{"formula": "RuH2(PF3)4 adsorbed on H-precovered Ru(0001) with 10.1 H atoms per nm²", "case": "supercell area of 1.59 nm²", "xc": "optB88-vdW//rev-vdW-DF2", "remark": "the same calculation in rev-vdW-DF2 missed its lab check on clean surfaces; an adsorbed state may be short-lived; it may split as it lands; the search may have missed a lower arrangement of the layer; it binds differently on the clean surface", "change in adsorption energy from the clean surface (positive if weaker) [eV]": 0.10}